DFT results

harmonic transition-state theory on optB88-vdW//rev-vdW-DF2 predicts that the reaction SiI2OC(CH3)(CHC(CH3)(O))* → acac* + SiI2* on Si-terminated PtSi(011) (axes b < a < c) (acac: acetylacetonate) (remark: the same calculation in rev-vdW-DF2 missed its lab check on barriers; a much lower path may exist) has a log10 of the forward rate constant in s⁻¹ (200 °C) of -2.6, a log10 of the forward rate constant in s⁻¹ (300 °C) of 0.3, a log10 of the forward rate constant in s⁻¹ (400 °C) of 2.4 and a log10 of the backward rate constant in s⁻¹ (300 °C, per site at unit coverages) of 4.7. harmonic transition-state theory on RPBE//rev-vdW-DF2 gives cleavage of fluorine from surface-bound SiH2F, with SiH2 and F both staying adsorbed, on C54-TiSi2(111) terminated by silicon a log10 of the forward rate constant in s⁻¹ (200 °C) of 10.5, a log10 of the forward rate constant in s⁻¹ (300 °C) of 10.9, a log10 of the forward rate constant in s⁻¹ (400 °C) of 11.2 and a log10 of the backward rate constant in s⁻¹ (300 °C, per site at unit coverages) of 9.7. harmonic transition-state theory on optB88-vdW//rev-vdW-DF2 predicts that the loss of one H atom from adsorbed CH2CNHCH to the Co(0001) surface, leaving CH2CNHC* and H* (remark: the same calculation in rev-vdW-DF2 missed its lab check on barriers) has a log10 of the forward rate constant in s⁻¹ (200 °C) of 7.5, a log10 of the forward rate constant in s⁻¹ (300 °C) of 8.5, a log10 of the forward rate constant in s⁻¹ (400 °C) of 9.2 and a log10 of the backward rate constant in s⁻¹ (300 °C, per site at unit coverages) of 8.1. harmonic transition-state theory on rev-vdW-DF2 gives the surface dissociation step CH3NHCHCH2* + * → CH3NHCCH2* + H* on Co/Si-terminated CoSi(100) (remark: this method missed its lab check on barriers) a log10 of the forward rate constant in s⁻¹ (200 °C) of 6.0, a log10 of the forward rate constant in s⁻¹ (300 °C) of 7.4, a log10 of the forward rate constant in s⁻¹ (400 °C) of 8.4, a log10 of the backward rate constant in s⁻¹ (300 °C, per site at unit coverages) of 9.9 and a log10 of the reaction probability per collision from the gas (300 °C) of 0.0. harmonic transition-state theory on RPBE//rev-vdW-DF2 predicts that the reaction CuI* + Si(CH3)3* → Cu* + SiI(CH3)3* on Cu(111) (remark: close to its periodic image, so may depend on the cell's size; the saddle is only one stage's, and another may be higher; DFT didn't follow the whole path) has a log10 of the forward rate constant in s⁻¹ (200 °C, per site at unit coverages) of -1.0, a log10 of the forward rate constant in s⁻¹ (300 °C, per site at unit coverages) of 1.4, a log10 of the forward rate constant in s⁻¹ (400 °C, per site at unit coverages) of 3.1 and a log10 of the backward rate constant in s⁻¹ (300 °C, per site at unit coverages) of 3.7. harmonic transition-state theory on r2SCAN+rVV10//rev-vdW-DF2 predicts that Al(acac)I* dissociation to AlI* and acac* on Al/Sc-terminated Al3Sc(111) (acac: acetylacetonate) (remark: the same calculation in rev-vdW-DF2 missed its lab check on barriers; DFT didn't follow the whole path) has a log10 of the forward rate constant in s⁻¹ (200 °C) of 1.5, a log10 of the forward rate constant in s⁻¹ (300 °C) of 3.8, a log10 of the forward rate constant in s⁻¹ (400 °C) of 5.4 and a log10 of the backward rate constant in s⁻¹ (300 °C, per site at unit coverages) of 5.0. harmonic transition-state theory on optB88-vdW//rev-vdW-DF2 predicts that the splitting of surface-bound AlH(N(CH3)3) into surface-bound AlH and N(CH3)3 fragments on the (111) face of nickel (remark: the same calculation in rev-vdW-DF2 missed its lab check on barriers; only an estimate, as no saddle converged; further bonds break past the saddle) has a log10 of the forward rate constant in s⁻¹ (200 °C) of 2.3, a log10 of the forward rate constant in s⁻¹ (300 °C) of 4.3, a log10 of the forward rate constant in s⁻¹ (400 °C) of 5.8 and a log10 of the backward rate constant in s⁻¹ (300 °C, per site at unit coverages) of 5.0. harmonic transition-state theory on optB88-vdW//rev-vdW-DF2 predicts that the reaction Rh(CH2CHCH2)(CO)2* + H* → Rh(CO)2* + CH3CHCH2* on Rh(211) (remark: the same calculation in rev-vdW-DF2 missed its lab check on barriers; the saddle is only one stage's, and another may be higher; DFT didn't follow the whole path) has a log10 of the forward rate constant in s⁻¹ (200 °C, per site at unit coverages) of 2.4, a log10 of the forward rate constant in s⁻¹ (300 °C, per site at unit coverages) of 4.3, a log10 of the forward rate constant in s⁻¹ (400 °C, per site at unit coverages) of 5.6 and a log10 of the backward rate constant in s⁻¹ (300 °C, per site at unit coverages) of 5.1. harmonic transition-state theory on rev-vdW-DF2 gives SiN(CH3)2(ads) → N(CH3)2(ads) + Si(ads) on Ni-terminated δ-Ni2Si(100) (axes b < a < c) (remark: this method missed its lab check on barriers) a log10 of the forward rate constant in s⁻¹ (200 °C) of 3.6, a log10 of the forward rate constant in s⁻¹ (300 °C) of 5.1 and a log10 of the forward rate constant in s⁻¹ (400 °C) of 6.2. harmonic transition-state theory on optB88-vdW//rev-vdW-DF2 predicts that the reaction SiC* → C* + Si* on Al-terminated γ-TiAl(110) (remark: the same calculation in rev-vdW-DF2 missed its lab check on barriers) has a log10 of the forward rate constant in s⁻¹ (200 °C) of 5.8, a log10 of the forward rate constant in s⁻¹ (300 °C) of 7.0, a log10 of the forward rate constant in s⁻¹ (400 °C) of 7.9 and a log10 of the backward rate constant in s⁻¹ (300 °C, per site at unit coverages) of 11.2. harmonic transition-state theory on r2SCAN+rVV10//rev-vdW-DF2 predicts that the reaction AlCpCl* → AlCl* + (Cp)* on Al-terminated RuAl(100) (remark: the same calculation in rev-vdW-DF2 missed its lab check on barriers; no saddle, and the path may rise further) has a log10 of the forward rate constant in s⁻¹ (200 °C) of 5.4, a log10 of the forward rate constant in s⁻¹ (300 °C) of 6.5, a log10 of the forward rate constant in s⁻¹ (400 °C) of 7.3 and a log10 of the backward rate constant in s⁻¹ (300 °C, per site at unit coverages) of 9.4. harmonic transition-state theory on r2SCAN+rVV10//rev-vdW-DF2 gives the reaction Ti(NH)F* → TiNF* + H* on N/Ti-terminated TiN(100) (remark: the same calculation in rev-vdW-DF2 missed its lab check on barriers; the barrier may be too low, as DFT didn't follow the whole path) a log10 of the forward rate constant in s⁻¹ (200 °C) of 2.9, a log10 of the forward rate constant in s⁻¹ (300 °C) of 4.6, a log10 of the forward rate constant in s⁻¹ (400 °C) of 5.8 and a log10 of the backward rate constant in s⁻¹ (300 °C, per site at unit coverages) of 11.6. harmonic transition-state theory on rev-vdW-DF2 predicts that the reaction cyclo[CH(SiCl2)CHCHCHCH]* → cyclo[CH(SiCl)CHCHCHCH]* + Cl* on Co/Si-terminated CoSi2(110) (remark: this method missed its lab check on barriers) has a log10 of the forward rate constant in s⁻¹ (200 °C) of 9.6, a log10 of the forward rate constant in s⁻¹ (300 °C) of 10.3, a log10 of the forward rate constant in s⁻¹ (400 °C) of 10.8 and a log10 of the backward rate constant in s⁻¹ (300 °C, per site at unit coverages) of 12.2. harmonic transition-state theory on RPBE//rev-vdW-DF2 predicts that Al(CH3)3F* + MoOF3* → Al(CH3)2F* + MoO(CH3)F3* on Mo(110) (remark: a lower minimum lies just before the saddle; only an estimate, as no saddle converged; further bonds break past the saddle) has a log10 of the forward rate constant in s⁻¹ (200 °C, per site at unit coverages) of 2.7, a log10 of the forward rate constant in s⁻¹ (300 °C, per site at unit coverages) of 4.4 and a log10 of the forward rate constant in s⁻¹ (400 °C, per site at unit coverages) of 5.6. harmonic transition-state theory on RPBE//rev-vdW-DF2 gives the reaction SiH2F2* → SiHF2* + H* on Si-terminated NiSi2(111) a log10 of the forward rate constant in s⁻¹ (200 °C) of 5.0, a log10 of the forward rate constant in s⁻¹ (300 °C) of 6.1, a log10 of the forward rate constant in s⁻¹ (400 °C) of 6.9, a log10 of the backward rate constant in s⁻¹ (300 °C, per site at unit coverages) of 2.5 and a log10 of the reaction probability per collision from the gas (300 °C) of -10.0. harmonic transition-state theory on r2SCAN+rVV10//rev-vdW-DF2 predicts that the fragmentation of adsorbed CH2CH into CH2 and CH adspecies on Al-terminated Al3Ti(110) (remark: the same calculation in rev-vdW-DF2 missed its lab check on barriers) has a log10 of the forward rate constant in s⁻¹ (200 °C) of 4.1, a log10 of the forward rate constant in s⁻¹ (300 °C) of 5.7, a log10 of the forward rate constant in s⁻¹ (400 °C) of 6.8 and a log10 of the backward rate constant in s⁻¹ (300 °C, per site at unit coverages) of 3.4. harmonic transition-state theory on RPBE//rev-vdW-DF2 predicts that loss of the cyclic C(CHCH3)CHCHCHCH ligand from adsorbed Ir(cyclo-C(CHCH3)CHCHCHCH) to the Ir(111) surface, leaving Ir* has a log10 of the forward rate constant in s⁻¹ (200 °C) of -5.0, a log10 of the forward rate constant in s⁻¹ (300 °C) of -2.0, a log10 of the forward rate constant in s⁻¹ (400 °C) of 0.2 and a log10 of the backward rate constant in s⁻¹ (300 °C, per site at unit coverages) of 3.0. harmonic transition-state theory on RPBE//rev-vdW-DF2 predicts that H scission step SiHOC(CF3)(CHC(CF3)(O))* → SiOC(CF3)(CHC(CF3)(O))* + H* on the (0001) facet of Ru has a log10 of the forward rate constant in s⁻¹ (200 °C) of 12.3, a log10 of the forward rate constant in s⁻¹ (300 °C) of 12.5, a log10 of the forward rate constant in s⁻¹ (400 °C) of 12.6 and a log10 of the backward rate constant in s⁻¹ (300 °C, per site at unit coverages) of 10.2. harmonic transition-state theory on r2SCAN+rVV10//rev-vdW-DF2 predicts that the reaction AlF2I* → AlF2* + I* on Al/Ni-terminated NiAl(110) (remark: the same calculation in rev-vdW-DF2 missed its lab check on barriers; a bond is so stretched that an adsorbate may be little more than its pieces) has a log10 of the forward rate constant in s⁻¹ (200 °C) of 9.9, a log10 of the forward rate constant in s⁻¹ (300 °C) of 10.4 and a log10 of the forward rate constant in s⁻¹ (400 °C) of 10.7. harmonic transition-state theory on r2SCAN+rVV10//rev-vdW-DF2 predicts that the reaction Al(N(CH3)3)* → Al* + N(CH3)3* on Al/Rh-terminated RhAl(110) (remark: the same calculation in rev-vdW-DF2 missed its lab check on barriers) has a log10 of the forward rate constant in s⁻¹ (200 °C) of 0.2, a log10 of the forward rate constant in s⁻¹ (300 °C) of 2.5, a log10 of the forward rate constant in s⁻¹ (400 °C) of 4.1 and a log10 of the backward rate constant in s⁻¹ (300 °C, per site at unit coverages) of 8.1. harmonic transition-state theory on RPBE//rev-vdW-DF2 predicts that the reaction SiCl3F* → SiCl2F* + Cl* on Si-terminated tetragonal MoSi2(112) (remark: the reactant is unbound in this method, so this means little) has a log10 of the forward rate constant in s⁻¹ (200 °C) of 4.1, a log10 of the forward rate constant in s⁻¹ (300 °C) of 5.5 and a log10 of the forward rate constant in s⁻¹ (400 °C) of 6.5. harmonic transition-state theory on RPBE//rev-vdW-DF2 gives the reaction BHN(CH3)2* → N(CH3)2* + BH* on W(110) a log10 of the forward rate constant in s⁻¹ (200 °C) of 0.2, a log10 of the forward rate constant in s⁻¹ (300 °C) of 2.5, a log10 of the forward rate constant in s⁻¹ (400 °C) of 4.1 and a log10 of the backward rate constant in s⁻¹ (300 °C, per site at unit coverages) of 5.3. harmonic transition-state theory on rev-vdW-DF2 gives Al(CH3CH(CH2)CH3)(CH3)* → Al(CH3CH(CH2)CH3)* + CH3* on the Al-terminated Al3Ta(110) surface (remark: this method missed its lab check on barriers; no saddle, as the path falls straight to the products) a log10 of the forward rate constant in s⁻¹ (200 °C) of 11.0, a log10 of the forward rate constant in s⁻¹ (300 °C) of 11.3, a log10 of the forward rate constant in s⁻¹ (400 °C) of 11.5 and a log10 of the backward rate constant in s⁻¹ (300 °C, per site at unit coverages) of 12.4. harmonic transition-state theory on r2SCAN+rVV10//rev-vdW-DF2 predicts that the reaction CH2C(CH2)CCH* → CH2C(CH)CCH* + H* on Ru/Si-terminated CsCl-type RuSi(110) (remark: the same calculation in rev-vdW-DF2 missed its lab check on barriers) has a log10 of the forward rate constant in s⁻¹ (200 °C) of 6.6, a log10 of the forward rate constant in s⁻¹ (300 °C) of 7.9, a log10 of the forward rate constant in s⁻¹ (400 °C) of 8.8 and a log10 of the backward rate constant in s⁻¹ (300 °C, per site at unit coverages) of 8.8. harmonic transition-state theory on r2SCAN+rVV10//rev-vdW-DF2 predicts that the reaction SiF2N(CH3)2* → N(CH3)2* + SiF2* on Si-terminated MnP-type RhSi(011) (axes b < a < c) (remark: the same calculation in rev-vdW-DF2 missed its lab check on barriers) has a log10 of the forward rate constant in s⁻¹ (200 °C) of 6.9, a log10 of the forward rate constant in s⁻¹ (300 °C) of 8.0, a log10 of the forward rate constant in s⁻¹ (400 °C) of 8.8 and a log10 of the backward rate constant in s⁻¹ (300 °C, per site at unit coverages) of 10.8. harmonic transition-state theory on r2SCAN+rVV10//rev-vdW-DF2 predicts that the reaction TaH3Cp2* + H* → TaH2Cp2* + H2* on Si-terminated TaSi2(10-12) (remark: the same calculation in rev-vdW-DF2 missed its lab check on barriers) has a log10 of the forward rate constant in s⁻¹ (200 °C, per site at unit coverages) of 2.0, a log10 of the forward rate constant in s⁻¹ (300 °C, per site at unit coverages) of 3.9, a log10 of the forward rate constant in s⁻¹ (400 °C, per site at unit coverages) of 5.2 and a log10 of the backward rate constant in s⁻¹ (300 °C, per site at unit coverages) of -1.2. harmonic transition-state theory on rev-vdW-DF2 predicts that the reaction Mo(Cp)* + H* → Mo* + CpH* on Si-terminated Mo3Si(110) (remark: this method missed its lab check on barriers; a lower minimum lies just before the saddle; only an estimate, as no saddle converged) has a log10 of the forward rate constant in s⁻¹ (200 °C, per site at unit coverages) of -16.4, a log10 of the forward rate constant in s⁻¹ (300 °C, per site at unit coverages) of -11.1 and a log10 of the forward rate constant in s⁻¹ (400 °C, per site at unit coverages) of -7.4. harmonic transition-state theory on RPBE//rev-vdW-DF2 predicts that the surface dissociation step Hf(NH)I2* + * → HfNI2* + H* on Hf/N-terminated HfN(100) (remark: the program warned about an electronic state; the barrier may be too low, as DFT didn't follow the whole path) has a log10 of the forward rate constant in s⁻¹ (200 °C) of 3.0, a log10 of the forward rate constant in s⁻¹ (300 °C) of 4.7, a log10 of the forward rate constant in s⁻¹ (400 °C) of 5.9 and a log10 of the backward rate constant in s⁻¹ (300 °C, per site at unit coverages) of 3.4. harmonic transition-state theory on r2SCAN+rVV10//rev-vdW-DF2 gives the surface dissociation step CH2C(N)NH2* + * → CH2C(N)NH* + H* on Ni/Si-terminated NiSi(111) (remark: the same calculation in rev-vdW-DF2 missed its lab check on barriers; the surface itself rearranges) a log10 of the forward rate constant in s⁻¹ (200 °C) of 3.0, a log10 of the forward rate constant in s⁻¹ (300 °C) of 4.6, a log10 of the forward rate constant in s⁻¹ (400 °C) of 5.7 and a log10 of the backward rate constant in s⁻¹ (300 °C, per site at unit coverages) of 0.0. harmonic transition-state theory on rev-vdW-DF2 gives MoO(HCl)N* dissociation to MoON* + HCl* on β-Mo2N(001) (Mo/N termination) (remark: this method missed its lab check on barriers) a log10 of the forward rate constant in s⁻¹ (200 °C) of 7.3, a log10 of the forward rate constant in s⁻¹ (300 °C) of 8.4, a log10 of the forward rate constant in s⁻¹ (400 °C) of 9.1 and a log10 of the backward rate constant in s⁻¹ (300 °C, per site at unit coverages) of 8.5. harmonic transition-state theory on rev-vdW-DF2 predicts that the reaction Cu(dmap)2* → Cu(CH3N(CH3)CH2C(CH3)O)(dmap)* + H* on Al-terminated θ-CuAl2(001) precovered with 1.1 dmap per nm² (1.83 nm² cell, dmap: 1-dimethylamino-2-propoxide) (remark: this method missed its lab check on clean surfaces' barriers; the surface itself rearranges; may be too fast, as any rise to the separated fragments isn't counted) has a log10 of the forward rate constant in s⁻¹ (200 °C) of -0.8, a log10 of the forward rate constant in s⁻¹ (300 °C) of 1.7, a log10 of the forward rate constant in s⁻¹ (400 °C) of 3.5 and a log10 of the reaction probability per collision from the gas (300 °C, if the layer doesn't block it) of 0.0. harmonic transition-state theory on optB88-vdW//rev-vdW-DF2 predicts that the elementary step C2H5(ad) → CH3(ad) + CH2(ad) on TiSi(210) terminated by Si atoms (axis order b < c < a) (remark: the same calculation in rev-vdW-DF2 missed its lab check on barriers) has a log10 of the forward rate constant in s⁻¹ (200 °C) of -1.3, a log10 of the forward rate constant in s⁻¹ (300 °C) of 1.2, a log10 of the forward rate constant in s⁻¹ (400 °C) of 3.0 and a log10 of the backward rate constant in s⁻¹ (300 °C, per site at unit coverages) of 1.0.